Simulation summary

Within HISS, an interstitial O2 molecule in amorphous In-Ga-Zn oxide (In:Ga:Zn = 5:1:3) (mean over sites beside voids, Fermi level at the conduction band minimum, against O2 gas) (remark: a learned potential made the glass; not checked against measurements, and a related check on crystals missed; without dispersion) is found to have a formation energy at charge 0 of 1.16 eV.

HCO adsorbed on Al-terminated Ni2Al3(10-11) was studied in optB88-vdW//rev-vdW-DF2 (remark: the same calculation in rev-vdW-DF2 missed its lab check), where its formation energy relative to CH₄(g), H₂O(g) and H₂(g) equals -0.28 eV.

Within HISS, Ga_Al near the a-Al₂O₃/a-InGa₃Zn₂O₈ interface (5.1 Å into the amorphous Al2O3 from interface 1, at a site bonded to 6 O, Fermi level at the VBM of amorphous InGa3Zn2O8, against α-Ga and fcc Al) (remark: one site in one model; a hybrid's energy for a metal is a doubtful reference; not checked against measurements) is found to have a formation energy of the defect with charge q = +1 of 1.86 eV and a formation energy of the defect with charge q = 0 of 3.34 eV.

Within DFT-r2SCAN, interstitial O in amorphous In-Zn-O with an In/Zn atomic ratio of 2/1 (site where it relaxes to a peroxide ion in the 0 charge state, one O coordinated to In at 2.11 and 2.23 Å, the other to Zn at 1.97 Å and In at 2.20 Å, Fermi level at the CBM, relative to ½O₂) (remark: a learned potential made the glass; not checked against measurements, and a related check on crystals missed; a single hole may be bound too weakly; one site in one model; includes a lasting rearrangement of the glass) is found to have a formation energy at charge -1 of -0.08 eV.

Within r2SCAN+rVV10//rev-vdW-DF2, CH₃O on C₆H₆-precovered Mo(110) (1.7 C₆H₆/nm²) (A = 1.75 nm²) (remark: the same calculation in rev-vdW-DF2 missed its lab check on clean surfaces) is found to have a formation energy relative to CH₄(g), H₂O(g) and H₂(g) of -0.42 eV.

Within r2SCAN+rVV10, interstitial hydrogen close to the interface of a-HfO₂ on 1L WS₂ (6.0 Å into the amorphous HfO2 from interface 1, bonded to 1 O at charge +1, bonded to 2 Hf at charge -1, Fermi level at the VBM of monolayer WS2, against H2 molecules) (remark: one site in one model; not converged with the cell's size; its depth differs with its charge; not checked against measurements) is found to have a formation energy of the defect with charge q = +1 of -1.87 eV.

SiH3SiH2SiH2 adsorbed on Si-terminated IrSi(011) (axes b < a < c) precovered with 2.5 CH2CHCH2 per nm² (A = 1.57 nm²) was studied in rev-vdW-DF2 (remark: this method missed its lab check on clean surfaces; the layer rearranges into a higher form than its reference, and a lower one may exist; an adsorbate has partly split; an adsorbed state may be short-lived), where its ΔE_f [SiH₄(g)/H₂(g) reference] equals -1.19 eV and its weakening of adsorption relative to the clean surface (positive if weaker) equals 1.00 eV.

Within DFT-HSE06, interstitial O near the SiO₂/Si₀.₅Ge₀.₅(001) interface, with Si₀.₅Ge₀.₅ strained to match Si (3.7 Å into the amorphous SiO2 from interface 2, bonded to 1 O + 1 Si at charge 0, bonded to 2 Si at charge -2, Fermi level at the VBM of Si0.5Ge0.5, against O2 molecules) (remark: one site in one model; not checked against measurements) is found to have a formation energy of the defect with charge q = 0 of 1.51 eV.

Within HISS, the In_P point defect near the Al₂O₃/In-terminated InP(001) heterointerface (7.8 Å into the InP from interface 2, the lower cation-terminated (001) face of InP against Al2O3, at a site bonded to 4 In, Fermi level at the VBM of InP, against tetragonal In and black P) (remark: one site in one model; a hybrid's energy for a metal is a doubtful reference; not checked against measurements) is found to have a formation energy of the defect with charge q = +2 of 1.89 eV, a formation energy of the defect with charge q = +1 of 2.30 eV, a formation energy of the defect with charge q = 0 of 3.03 eV, a formation energy of the defect with charge q = -1 of 4.15 eV and a formation energy of the defect with charge q = -2 of 5.70 eV.

Within rev-vdW-DF2, CH₃CH(CH₃)NC(CH₂)NCH(CH₃)CH₃* on Co/Si-terminated CoSi₂(110) (remark: this method missed its lab check) is found to have a formation energy relative to CH₄(g), NH₃(g) and H₂(g) of 5.71 eV.

hydrogen interstitial (H_i) in a-In-Al-Zn-O with In:Al:Zn = 3:1:2 (6 sites averaged, each with 2 In about it, Fermi level at E_C, relative to ½H₂) was studied in DFT-HSE06 (remark: a learned potential made the glass; not checked against measurements), where its ΔE_f for q = -1, considering only hydridic H for q = -1 equals 1.15 eV.

Within DFT-HSE06, O at an interstitial site in low-density amorphous InGaZnO₄, ρ = 5.53 g cm⁻³ (at a site where it rests at charge 0 as a peroxide ion, with O bonded to Zn at 2.00 Å, In at 2.16 Å, and O bonded to Zn at 2.06 Å, Zn at 2.11 Å, In at 2.28 Å, Fermi level at the conduction band minimum, against ½O2) (remark: a learned potential made the glass; not checked against measurements, and a related check on crystals missed; a single hole may be bound too weakly; one site in one model) is found to have a formation energy at charge -1 of 0.28 eV.

Cu(CH3N(CH3)CH2C(CH3)O)(dmap) adsorbed on Al/Cu-terminated η2-CuAl(001) (axes b < c < a) (dmap: 1-dimethylamino-2-propoxide) was studied in RPBE//rev-vdW-DF2 (remark: the same calculation in rev-vdW-DF2 missed its lab check), where its ΔE_f (vs. Cu(s), CH₄(g), H₂O(g), NH₃(g), H₂(g)) equals 11.34 eV.

interstitial zinc near the interface between amorphous HfO₂ and the underlying amorphous InGaZn₄O₇ (5.9 Å into the amorphous HfO2 from interface 1, bonded to 5 O at charge +2, Fermi level at the VBM of amorphous InGaZn4O7, against hcp Zn) was studied in DFT-HSE06 (remark: one site in one model; includes a wider rearrangement of the stack; not converged with the cell's size; a hybrid's energy for a metal is a doubtful reference; not checked against measurements), where its formation energy of the defect with charge q = +2 equals -4.96 eV.

Within DFT-r2SCAN, interstitial O near the interface of amorphous HfO2 on amorphous InGa3Zn2O8 (6.3 Å into the amorphous InGa3Zn2O8 from interface 1, bonded to 1 Ga + 1 O at charge +1, bonded to 1 Ga + 1 In + 2 Zn at charge -2, Fermi level at the VBM of amorphous InGa3Zn2O8, against O2 molecules) (remark: one site in one model; includes a wider rearrangement of the stack; the defect moves or rebonds away from this site; not converged with the cell's size; its depth differs with its charge; not checked against measurements) is found to have a formation energy of the defect with charge q = -1 of 2.16 eV.

Within HISS, interstitial hydrogen near the interface between amorphous Al₂O₃ and the underlying amorphous Si₃N₄ (2.3 Å inside a-Si₃N₄ from interface 2, coordinated by 1 N (q = +1) or 1 Si (q = -1), E_F = E_V of a-Si₃N₄, H₂ molecule reference) (remark: one site in one model; not checked against measurements) is found to have a formation energy of the defect with charge q = +1 of -2.68 eV and a formation energy of the defect with charge q = -1 of 3.01 eV.

O_i in a-In₂O₃ (at a site where it sits at charge 0 as a peroxide ion, one O bonded to In at 2.15 and 2.40 Å, the other O to In at 2.20, 2.23 and 2.26 Å, E_F at the CBM, referenced to ½O₂) was studied in DD-PBE0 (remark: a learned potential made the glass; not checked against measurements, and a related check on crystals missed; one site in one model), where its formation energy at charge -2 equals -0.59 eV.

Within optB88-vdW//rev-vdW-DF2, Zr(CH3C(CH2)CH3)Br3 adsorbed on Al-terminated D023-ZrAl3(110) (remark: the same calculation in rev-vdW-DF2 missed its lab check) is found to have a formation energy relative to Zr(s), HBr(g), CH₄(g) and H₂(g) of -4.07 eV.

Within rev-vdW-DF2, O(ads) on Rh(211) with 1.7 C5H4Et(ads) per nm² already present (A = 1.78 nm²) (remark: this method missed its lab check on clean surfaces) is found to have a ΔE_f [H₂O(g)/H₂(g) reference] of -0.07 eV.

Within rev-vdW-DF2, cyclo[C(CH₃)CH(SiI₂)CHCHCH]* on Sc/Si-terminated ScSi (010) (cell axes c < a < b) (remark: this method missed its lab check; some starts fell apart, so it may be short-lived) is found to have a formation energy w.r.t. CH₄(g) + SiH₄(g) + HI(g) + H₂(g) of 1.96 eV.

Within optB88-vdW//rev-vdW-DF2, the AlH(CH₃)/CoAl(110) adsorption system (Al/Co-terminated, 6.6 CO/nm² preadsorbed) (A = 0.91 nm²) (remark: the same calculation in rev-vdW-DF2 missed its lab check on clean surfaces) is found to have a ΔE_f vs. Al(s) and CH₄(g) of -1.09 eV and a weakening of adsorption relative to the clean surface (positive if weaker) of 0.49 eV.

interstitial oxygen near the interface between amorphous HfO₂ and the underlying amorphous In₂O₃ (2.5 Å from interface 1 on the a-HfO₂ side, q = +2: 2 Hf + 1 O neighbours, q = -2: 3 Hf neighbours, E_F = E_VBM(a-In₂O₃), O₂ molecule as reference) was studied in DFT-r2SCAN (remark: one site in one model; not checked against measurements), where its formation energy of the defect with charge q = +1 equals 0.60 eV and its formation energy of the defect with charge q = 0 equals 0.71 eV.

Within DFT-r2SCAN, interstitial oxygen near the interface between amorphous SiO₂ and the underlying amorphous InGaZnO₄ (1.2 Å into the amorphous InGaZnO4 from interface 1, bonded to 1 In + 1 O at charge +2, bonded to 2 Ga + 1 In at charge -2, Fermi level at the VBM of amorphous InGaZnO4, against O2 molecules) (remark: one site in one model; the defect moves or rebonds away from this site; not checked against measurements) is found to have a formation energy of the defect with charge q = 0 of 1.14 eV.

Within optB88-vdW//rev-vdW-DF2, SiFI adsorbed on the (110) facet of tetragonal-phase MoSi₂ terminated by molybdenum and silicon (remark: the same calculation in rev-vdW-DF2 missed its lab check; some starts fell apart, so it may be short-lived) is found to have a formation energy w.r.t. HF(g) + SiH₄(g) + HI(g) + H₂(g) of -3.22 eV.